First-principles data

Within DFT (LDA), orthorhombic MoSTe₃W in Pmc2₁ is found to have an orientationally averaged effective hole mass (harmonic average) of 1.655 m0.
diamond cubic Si in Fd-3m was studied in PET-OMat-S (machine-learned potential), where its bulk modulus equals 86 GPa. Experimentally, Si (Fd-3m) has a bulk modulus of 98 GPa (cubic diamond, 298 K).